{"formula": "α-cristobalite SiO₂(101) surface with 4.9 single silanol groups per nm²", "case": "Hf atom (in C6H20HfN3O3Sn; bonded to 3 O and N, and to 2 O of the surface) of the adsorbed product of the step Hf-O-H* + Sn(NMe2)4 → Hf-O-Sn(NMe2)3* + HNMe2 (earlier: HfCl4 binds at O-H and loses Cl as HCl, then H2O replaces the grafted group's Cl with OH, releasing HCl (three times)), surface concentration Γ = 0.61 nm⁻²", "xc": "r2SCAN ΔSCF on r2SCAN+rVV10 geometries", "remark": "not checked against measurements; the product may have lower forms; less sure for a transition metal in a compound", "core-level Hf 4f7/2 binding-energy shift (relative to Hf bonded to 4 Cl in gaseous HfCl4) [eV]": -1.99, "initial-state part of the Hf 4f7/2 shift (relative to Hf bonded to 4 Cl in gaseous HfCl4) [eV]": -1.52, "final-state (screening) part of the Hf 4f7/2 shift (relative to Hf bonded to 4 Cl in gaseous HfCl4) [eV]": -0.47}
{"formula": "amorphous In-Ga-Zn oxide (In:Ga:Zn = 3:1:1)", "case": "O atom (bonded to 2 In and 2 Zn at 2.01 to 2.15 Å), defect-free, quenched sample 2", "xc": "LAK on r2SCAN geometries", "remark": "such values missed their lab check; a learned potential made the glass", "quadrupole coupling C_Q of ¹⁷O [MHz]": 2.28}
{"formula": "decomposition CH₃CNHCH₂* → CH₃CNCH₂* + H* over Ni-terminated δ-Ni₂Si(100), indexed with b < a < c", "xc": "r2SCAN+rVV10//rev-vdW-DF2", "remark": "the same calculation in rev-vdW-DF2 missed its lab check", "activation barrier from the adsorbed reactant [eV]": 1.31}
{"formula": "otherwise Cl-covered Si(001)-2×1", "case": "reaction Si3H8(g) → Si2H5* + SiH3* (dissociative adsorption) at the two atoms of one dimer (bare Si and bare Si), 2.36 nm² cell", "xc": "RPBE//r2SCAN+rVV10", "remark": "r2SCAN+rVV10 missed its lab check on barriers", "activation barrier (from the adsorbed state) [eV]": 0.70, "transition-state energy (relative to the separated reactants) [eV]": 1.04, "reverse barrier [eV]": 2.36, "overall barrier (largest rise from any state to a later one) [eV]": 1.04}
{"formula": "O-vacancy defect near the Al₂O₃–4H-SiC(0001) interface", "case": "4H-SiC(000-1)/a-Al₂O₃, C face, interface 2, 4.3 Å into a-Al₂O₃, site coordinated by 3 Al", "xc": "HSE06", "remark": "one site in one model; a metastable level; not converged with the cell's size; a lower structure may be missing; this method missed its lab check; includes rebonding", "mass-weighted displacement ΔQ between the charge states (+2/+1) [amu^½ Å]": 8.4}
{"formula": "hydroxylated monoclinic HfO2(-111), with 2.3 terminal OH and 2.3 bridging OH per nm²", "case": "band of the Hf-O stretch of OH bonded to Hf (one mode per cell) at the reacting site before the step O-H* + MoO2Cl2 → O-MoO2Cl* + HCl, 1.3 nm² cell", "xc": "rev-vdW-DF2", "remark": "not checked against measurements; less sure, as it couples to atoms that were held", "infrared intensity (per cell, field normal to the surface) [km/mol]": 25}
{"formula": "clean TiN(100) surface", "case": "MoCl5 adsorbed on a full inhibitor layer of 3-hexyne (bound by hexyne → C6H9* + ½ H2; 2.8 per nm²), A = 1.78 nm², P = 10 Pa", "xc": "transition-state theory on rev-vdW-DF2//r2SCAN+rVV10", "remark": "not checked against measurements; with estimated vibrations", "log10 of the equilibrium fractional coverage by the intact molecule, ignoring reactions (400 °C)": -1.1}
{"formula": "Ag-doped stepped Mo(321) (one dopant atom on the Mo site 2.3 Å below the surface)", "xc": "BEEF-vdW on rescaled rev-vdW-DF2 geometries", "remark": "the same calculation in rev-vdW-DF2 missed its lab check on pure metals", "substitution energy (Ag taken from solid Ag, Mo returned to solid Mo) [eV]": 2.26, "segregation energy (from the like site 4.0 Å deep, negative if this site is favored) [eV]": 0.28}
{"formula": "the reactant complex of the gas-phase insertion PtCl2(CO)2 + SiCl2 → Pt(SiCl3)Cl(CO)2", "case": "singlet", "xc": "ωB97X-D3(BJ)", "Pt-Cl distance (bond that the reaction breaks) [Å]": 2.32, "Pt-Cl Mayer bond order (bond that the reaction breaks)": 0.62, "Pt-Si distance (bond that the reaction forms) [Å]": 3.75, "Pt-Si Mayer bond order (bond that the reaction forms)": 0.00, "Si-Cl distance (bond that the reaction forms) [Å]": 2.52, "Si-Cl Mayer bond order (bond that the reaction forms)": 0.45}
{"formula": "β-Si3N4(0001) with 6.0 OH and 6.0 NH per nm²", "case": "etch step (*N)2(*NH)Si(OH) + HF(g) + NH3(g) → (*N)(*NH)SiF(OH) + *NH + NH3(g) (HF breaking the Si-N back bond (to *N), with NH3 as the proton's relay), 1.50 nm² cell", "xc": "HSE06-D3(BJ)//r2SCAN+rVV10", "remark": "one edge is a state of the slab's back; the saddle covers only a later part of the step; the surface is metastable, as it has a lower form", "calculated gap of the thin slab with its surface states (at the transition state) [eV]": 5.04}
{"formula": "beryllium- and germanium-codoped wurtzite AlN, with 25% and 25% of cation sites occupied, respectively", "case": "fully relaxed, single Al₂₄Be₁₂Ge₁₂N₄₈ SQS", "xc": "HSE06", "static permittivity perpendicular to c (at fixed strain)": 9.06, "static permittivity along c (at fixed strain)": 10.15}
{"formula": "the reaction CH3* → CH2* + H* on Ru(10-11)", "xc": "RPBE//rev-vdW-DF2", "remark": "not checked against measurements", "reaction energy (each species adsorbed separately) [eV]": -0.23}
{"formula": "otherwise clean Ge(001)-(2×1) with the first atom dimerised to one Sb atom", "case": "reaction Cl* + H* → HCl(g) (recombinative desorption) at neighbouring atoms of two dimers in one row (Ge-Cl and Ge-H), slab model with a 2.56 nm² lateral cell", "xc": "r2SCAN+rVV10", "zero-point correction to the reaction energy (to the separated products) [eV]": -0.06}
{"formula": "single Mn atom on free-standing monolayer 1H-MoSe₂ with one Se of the top layer substituted by O", "case": "at the site where it settles coming from above, 81 atoms per repeat unit of the sheet", "xc": "r2SCAN+rVV10", "highest filled level relative to the vacuum (on the atom's side) [eV]": -4.23, "lowest empty level relative to the vacuum (on the atom's side) [eV]": -3.99}
{"formula": "amorphous InGaZnO4 with 6.9 OH per nm²", "case": "reaction O-H* + Si(OEt)4 → O-Si(OEt)3* + EtOH (first ligand exchange), 1.16 nm² cell", "xc": "r2SCAN+rVV10", "remark": "not checked against measurements; a more strongly bound state lies off this path; one patch of a glass that a learned potential made", "adsorption energy before reaction (negative if bound) [eV]": -1.29}
{"formula": "amorphous Al2O3 with 7.2 OH per nm², carrying the product of MoCl5 → MoCl4* + Cl* (with one of the surface's O pulled off it and onto the Mo in the product's settled form, so that the unit has no bond to the surface)", "case": "H2 adsorbed, 1.11 nm² of surface per supercell", "xc": "transition-state theory on r2SCAN+rVV10", "remark": "not checked against measurements; one patch of a glass that a learned potential made; the precursor's own reaction is doubtful; the slab has a lower form", "log10 of the prefactor of molecular desorption in s⁻¹ (250 °C)": 11.9, "log10 of the rate constant of molecular desorption in s⁻¹ (150 °C)": 12.3, "log10 of the rate constant of molecular desorption in s⁻¹ (250 °C)": 12.2, "log10 of the rate constant of molecular desorption in s⁻¹ (350 °C)": 12.1, "log10 of the rate constant of molecular desorption in s⁻¹ (450 °C)": 12.1}
{"formula": "gas-phase dissociation GaH3(CO)⁺ → GaH3⁺ (as loosely held pieces) + CO", "xc": "ωB97M-V//ωB97X-D3(BJ)", "remark": "not checked against measurements", "dissociation energy at 0 K [eV]": 0.69}
{"formula": "wurtzite-type AlN containing 2.08 at.% substitutional phosphorus on an anion basis", "case": "Al₄₈PN₄₇ supercell, zero stress", "xc": "r2SCAN", "remark": "the same calculation in r2SCAN+rVV10 missed its lab check", "electromechanical coupling kt² [%]": 6.4}
{"formula": "isolated neutral H–N atom pair", "case": "energy: CM frame, scattering: classical, potential: repulsive part, state: lowest found", "xc": "scalar-relativistic LDA", "remark": "not checked against measurements", "momentum-transfer cross section (at 100 eV) [Å²]": 0.378, "momentum-transfer cross section (at 300 eV) [Å²]": 0.142, "momentum-transfer cross section (at 1000 eV) [Å²]": 0.0333}
{"formula": "Ir", "sg": "Fm-3m, #225", "case": "C-O pair, with C interstitial and O substituting off-center for Ir,, supercell: 108 sites, separation: 2.68 Å, shared host neighbors: none, Ir neighbors: 5 for C, 3 for O", "xc": "RPBE on rescaled r2SCAN geometries", "remark": "not checked against measurements; may include binding to the vacancy beside O; the interaction reaches far, so further shells and periodic images may matter", "binding energy (positive if they attract) [eV]": 1.004}
{"formula": "Si₃N₄/Al₀.₂₅Ga₀.₇₅N (polar faces)", "case": "N atom (bonded to 3 Si at 1.73 to 1.86 Å; 3.0 Å from the defect's centre; 3.9 Å into the amorphous Si3N4 from the interface at the N face (000-1) of Al0.25Ga0.75N) at an N vacancy (charge +2; spin moment 1 μB; 1.8 Å into the amorphous Si3N4 from the interface at the N face (000-1) of Al0.25Ga0.75N) in a stack", "xc": "PBEsol ΔSCF on HSE06 geometries", "remark": "atoms' shifts narrowly missed their lab check; one small model of the interface; the mean of any spin-split line", "core-level N 1s binding-energy shift (relative to the same atom without the defect) [eV]": 0.97}
{"formula": "an intermediate of the gas-phase addition MoO2Cl2 + NH3 → Mo(NH2O)(OH)Cl2", "case": "singlet, whose only reacting bonds are the old H-N and the new N-O", "xc": "ωB97X-D3(BJ)", "H-N distance (bond that the reaction breaks) [Å]": 1.05, "H-N Mayer bond order (bond that the reaction breaks)": 0.87, "H-O distance (bond that the reaction forms) [Å]": 3.78, "H-O Mayer bond order (bond that the reaction forms)": 0.00, "N-O distance (bond that the reaction forms) [Å]": 1.40, "N-O Mayer bond order (bond that the reaction forms)": 1.03}
{"formula": "clean copper (111) surface", "case": "reaction Hf(NMe2)4 → C8H23HfN4* + H* (by C-H scission; Hf(NMe2)4 = tetrakis(dimethylamido)hafnium) at a full inhibitor layer of acetic acid (bound by AcOH → C2H3O2* + ½ H2; 6.7 per nm²), less one molecule per cell,, 1.48 nm² of surface per supercell", "xc": "r2SCAN+rVV10", "reacting C-H distance at the transition state [Å]": 1.86, "reacting H-Cu distance at the transition state [Å]": 1.83, "reacting C-Cu distance at the transition state [Å]": 3.07}
{"formula": "[In(C₂H₃N₃)₂(H₂O)₄]³⁺(aq)", "case": "octahedral, singlet, ligand bound by 2 ring N, protonated at ring N ×2; ligand, in any protonation state: 1,2,4-triazole", "xc": "B3LYP-D4/C-PCM with 12 explicit outer waters", "mean bond length from In to the ligand's ring N [Å]": 2.221, "mean bond length from In to water [Å]": 2.216, "number of hydrogen bonds donated to the outer waters": 9, "number of hydrogen bonds accepted from the outer waters": 4}
{"formula": "amorphous ternary oxide containing indium and zinc in a mole ratio of 1 to 1", "case": "O atom (bonded to 3 In; to 4 In without the defect; 3.47 Å from the defect) at an O vacancy (charge 0; the missing O was bonded to 3 In and 1 Zn; nearest metals In at 2.0 Å, In at 2.4 Å, Zn at 2.6 Å, In at 2.8 Å and Zn at 3.4 Å)", "xc": "r2SCAN", "remark": "such values missed their lab check; a learned potential made the glass", "quadrupole coupling C_Q of ¹⁷O [MHz]": 4.90, "field-gradient asymmetry η": 0.40}
{"formula": "W", "sg": "Im-3m", "case": "randomly placed Si atoms on W sites, 12.0 per 100 lattice sites, atoms at rest, averaged over directions", "xc": "PBEsol + Kubo-Greenwood", "remark": "not checked against measurements; spin-orbit coupling, which is left out, would probably raise it", "residual resistivity [μΩ cm]": 117, "residual resistivity per defect concentration [μΩ cm per % of sites]": 9.8}
{"formula": "gas-phase dissociative ionization e⁻ + ZnMe(SMe) → ZnMe⁺ + SMe + 2 e⁻", "xc": "B2GP-PLYP-D3(BJ)//ωB97X-D3(BJ)", "remark": "not checked against measurements", "thermochemical threshold energy at 0 K [eV]": 10.58}
{"formula": "Fd-3m Si with [Bi_Si] = 1.5×10²¹ cm⁻³ (3.12% of lattice sites)", "case": "periodic dopants in charge state q = 0, undoped lattice parameters from r2SCAN, w/o SOC", "xc": "r2SCAN", "remark": "not checked against measurements", "dopant scattering potential for electrons (rms matrix element times cell volume, between states 1.15 Å⁻¹ apart and 0.13 eV from the band edge) [eV Å³]": 58}
{"formula": "GaAs (001) (clean, c(4x4) beta reconstruction)", "case": "reaction Zn(CH3)2(g) → ZnCH3* + CH3* (dissociative adsorption) at the two atoms of one dimer (bare As and bare As), central member of a block of dimers, supercell area 1.28 nm²", "xc": "transition-state theory on RPBE//r2SCAN+rVV10", "remark": "r2SCAN+rVV10 missed its lab check on barriers; other bonds change too", "log10 of the rate of crossing the barrier in s⁻¹ (from the gas at 1 Torr, per free site, 400 °C)": -9.5, "log10 of the rate of crossing the barrier in s⁻¹ (from the gas at 1 Torr, per free site, 550 °C)": -7.3, "log10 of the rate of crossing the barrier in s⁻¹ (from the gas at 1 Torr, per free site, 700 °C)": -5.8}
{"formula": "amorphous In-Ga-Zn oxide (In:Ga:Zn = 4:2:3)", "case": "In atom (neighbours O at 2.12, 2.22, 2.23, 2.24 and 2.60 Å; H at 1.87 Å; nearest metal Zn at 3.36 Å; 1.87 Å from the defect) at interstitial H (charge -1; as H on metal; nearest metals In at 1.9 Å, In at 1.9 Å, Zn at 3.5 Å, Zn at 3.5 Å and In at 3.6 Å)", "xc": "r2SCAN", "remark": "not checked against measurements; a learned potential made the glass; usually not the lowest form at this charge; includes a lasting rearrangement of the glass; without the cell's charged background, about 0.2 eV higher per unit of positive charge; with the core hole its sign may differ", "initial-state In 1s binding-energy shift (relative to its element's mean in the defect-free film) [eV]": 0.49, "initial-state In 1s binding-energy shift (relative to the same atom without the defect) [eV]": 0.26}
{"formula": "mixed adlayer of H₂S, SH and H on sphalerite-structure ZnS(110), formed by adsorbing one molecule per top-layer Zn and dissociating a third of the molecules", "case": "band of the wag of SH2 bonded to Zn (the lower in wavenumber of 2 such; 3 modes per cell), computational cell 1.2 nm² in area", "xc": "rev-vdW-DF2", "remark": "not checked against measurements", "infrared intensity (per cell, field normal to the surface) [km/mol]": 7.6}
{"formula": "aniline adsorbed on hydroxylated wurtzite ZnO(10-10), with 3.0 terminal OH, 3.0 bridging OH and 3.0 H2O per nm²", "case": "associative (non-dissociative) adsorption at 0.75 nm⁻²", "xc": "r2SCAN+rVV10", "net Bader charge on the adsorbate [e]": 0.06, "vacuum level shift on adsorption [eV]": -0.05}